Calculated properties

Compound & Symmetry & Method & Magnetic moment per atom [Bohr magnetons per atom] \\
\hline
In2 Na1 Rb1 Te4 & P4/nbm & r²SCAN+rVV10 & 0.0 \\
PuB6 & Pm-3m & PBE & 0.0 \\
RbBePO4 & F-43m & r2SCAN & 0.0 \\
Bi1 S6 Y3 & P21/m & r²SCAN+D4 & 0.0 \\
B2 Ge1 O6 Sr1 & R-3 & HSE06 & 0.0 \\
strontium fluorotitanate & R-3m & HSE06 & 0.0 \\
Ce1 Ru1 Si1 & P4/nmm & PBE & 0.0 \\
Ag1 Lu1 O1 Se1 & R-3m & r²SCAN+rVV10 & 0.0 \\
fluorite-type PtGa2 & Fm-3m & r2SCAN & 0.0 \\
Ag1 F6 Ni1 & P-1 & PBE & 0.1 \\
TlUO3Cl & P21/m & r2SCAN & 0.0 \\
Hf2Ni3Si & P63/mmc & r2SCAN & 0.0 \\
Mn2 O6 Pb1 Th1 & Pmc21 & PBE+U & 0.8 \\
Heusler ScPt2Al & - & PBEsol & 0.0 \\
K3 O5 Re1 & R-3 & r2SCAN & 0.0 \\
gadolinium oxytelluride & I4/mmm & r²SCAN+rVV10 & 0.0 \\